Simulation summary

At the r²SCAN+rVV10 level, P42/mnm TiO2(110) on Fm-3m BaO(100), fit 2 shows a W_sep of 0.505 J m-2, a smallest cross-interface atomic separation of 2.85 angstrom and an interface dipole potential of 1.64 eV.

At the r²SCAN level, InHf4N3 (space group #194) shows a mean atomic volume of 14.1 Å³/atom.

According to r²SCAN+rVV10 with HSE06 band edges, orthorhombic Ge2ON2(010)/rhombohedral IrF3(10-11), lattice match 2 has a valence band offset Ev(Ge2ON2) − Ev(IrF3) of -0.388 eV and a conduction band offset Ec(Ge2ON2) − Ec(IrF3) of 0.840 eV.

According to r²SCAN+rVV10 with HSE06 band edges, monoclinic V2O5(001)/orthorhombic Al2TiO5(010) has a valence band offset Ev(V2O5) − Ev(Al2TiO5) of -1.45 eV and a conduction band offset Ec(V2O5) − Ec(Al2TiO5) of -3.34 eV.

According to r²SCAN+rVV10, the hexagonal TaSi2(10-10)/SiO2(001) (I-42d) interface has a smallest cross-interface atomic separation of 1.87 angstrom.

At the HSE06 + spin-orbit coupling level, the Ge0.96875Si0.03125/Sn0.03125Si0.96875 heterojunction, coherently strained to (001)-oriented Si0.25Ge0.75 shows a conduction band offset Ec(Si0.96875Sn0.03125) − Ec(Si0.03125Ge0.96875) of -0.664 eV, a valence band offset Ev(Si0.03125Ge0.96875) − Ev(Si0.96875Sn0.03125) of 0.584 eV, a calculated energy gap of Ge0.96875Si0.03125 of 0.739 eV and a calculated energy gap of Sn0.03125Si0.96875 of 0.659 eV.

At the r²SCAN+rVV10 level, the rhombohedral MgPSe3(0001)/tetragonal Ca4Sb2O(001) interface shows a W_sep of 0.298 J m-2, a smallest cross-interface atomic separation of 3.49 angstrom and an interface dipole potential of 0.0935 eV.

At the r²SCAN+rVV10 with HSE06 band edges level, face-centered cubic Pd(111) deposited on zircon-type ThSiO4(100) (remark: this method failed a lab check: a barrier's change between two metals on one substrate) shows an Ec − EF at the interface of 3.47 eV and an EF − Ev at the interface of 3.33 eV.

At the r²SCAN+rVV10 level, R-3m PdCoO2(01-12) on P4/mmm Sr2Nb5O9(001) shows a W_sep of 1.71 J m-2, a smallest cross-interface atomic separation of 2.04 angstrom and a contact potential of 2.22 eV.

At the r²SCAN+rVV10 level, the cubic RuSi(110)/cubic Ca3SnO(110) interface shows a W_sep of 2.00 J m-2, a smallest cross-interface atomic separation of 2.71 angstrom and an interface dipole potential of 3.01 eV.

At the r²SCAN+rVV10 level, the NaCl-type NaI(110)/monoclinic ZrSe3(001) interface shows a W_sep of 0.224 J m-2, a smallest cross-interface atomic separation of 3.23 angstrom and an interface dipole potential of 0.154 eV.

According to HSE06 with spin-orbit coupling where it matters, at 300 K, Ca4As2O (space group #122) (carriers: holes) has a valence-band DOS effective mass md* from HSE06 of 2.05 m_0.